1. Ti2Ag [I4/mmm], (001) facet, thickness t = 17.8 Å: r2SCAN density of states within about 0.2 eV of the Fermi level 1.150 states/eV per atom
2. Li2Ag [R3m]: PBE energy of formation -0.11 eV/atom
3. NiPt, (100) film, about 9 Å thick ({111} on the underlying cubic axes): PBE net moment 0.57 μB/atom
4. CdSb [Pbca], (100) surface, 12.8 Å film: LDA mean distance to the nearest neighbour 2.761 Å, distance between the film's outermost nuclei 12.03 Å, shortest distance between two atoms 2.724 Å
5. Y2C electride [R-3m], (11-20) surface, 5.3 Å film: PBEsol density of states within about 0.2 eV of the Fermi level 1.173 states/eV per atom
6. ordered SnS1.25Se0.75 [Pm], neutral Se-site vacancy (V_Se) (site 1 of 3), 24 atoms per supercell, pure elements as reference: PBEsol+D3(BJ) (remark: doubtful: it includes the strain energy of another functional's geometry) defect formation energy 1.69 eV
7. ordered Mg0.625Hg0.375 [P63/mcm], neutral Mg-site vacancy (V_Mg) (5-fold site), 32-site supercell: r2SCAN density of states within about 0.4 eV of the Fermi level 0.317 states/eV per atom
8. NbCoPb [F-43m], (110) facet, thickness t = 4.2 Å: PBE (remark: doubtful: it includes the strain energy of another functional's geometry) surface energy 1.36 J/m2
9. ordered InSe0.5S0.5 [R3m], ultrathin sheet, 2-layer: TPSS (remark: doubtful) ionization energy 6.07 eV
10. Li2Ga2S3O [Pc]: PBEsol mean electron mass 0.35 m_e
11. Hf3SiO8 [Cmmm], (010) facet, thickness t = 9.9 Å: PBE0@PBE calculated smallest direct gap 4.776 eV
12. As2S3, ultrathin sheet: PBEsol lattice constant a 5.857 Å, lattice constant b 8.514 Å, height between the outermost atoms 2.554 Å
13. BeCl2 [P-3m1], ultrathin sheet, 4-layer: rSCAN electron affinity 1.59 eV
14. Co2Cu [P2/m], Pd incorporated on the Cu sublattice (Pd_Cu), dopant: Pd, 25%: r2SCAN density of states within about 0.4 eV of the Fermi level 0.822 states/eV per atom, spin polarisation near the Fermi level -66.61 %, net spin moment of the cell 15.17 μB, largest spin moment on one atom 1.967 μB
15. Ca6As2ICl2Br3 [Pmm2]: SevenNet-l3i5 (machine-learned potential) highest zone-centre vibration of the computed cell 210.7 cm⁻¹, energy of mixing from Ca6As2Cl3Br3 and Ca6As2I3Br3 in the P-4m2 structure 4.958 meV/atom
16. RuCuAl4 [P4/mmm]: optB88-vdW density of states within about 0.4 eV of the Fermi level 0.381 states/eV per atom
17. cubic CoZrF6: r²SCAN+rVV10 spin polarisation near the Fermi level -100 %, largest spin moment on one atom 2.635 μB
18. hexagonal antiperovskite Ba3NSb: vdW-DF-C09 volume 31.6 Å³/atom
19. TaNbVCN2 [Pm]: PET-OMat-S (machine-learned potential) bulk modulus 264 GPa
20. rock-salt LiBr, neutral Br-site vacancy (V_Br), in the lithium-rich limit, using a cell of 54 atoms: PBE+D3 (remark: doubtful: it includes the strain energy of another functional's geometry) defect formation energy 1.05 eV
21. BiSb, (11-20) thin film, ~9 Å thick, outermost Sb replaced by Pb: PBEsol density of states within about 0.2 eV of the Fermi level 0.611 states/eV per atom
22. CoNiB [Ima2], neutral O interstitial defect (O_i), 24-site supercell: PBEsol largest shift of a host atom 0.198 Å
23. marcasite-type RuSb2 [Pnnm], neutral Sb-on-Ru antisite, under +0.8% of biaxial strain in the (001) plane, 24-atom cell, Ru-rich: r2SCAN (remark: doubtful: it includes the strain energy of another functional's geometry) defect formation energy 3.79 eV
24. MgLiP [P-62m], (10-10) facet, thickness t = 17.0 Å: RPBE ionization energy 3.72 eV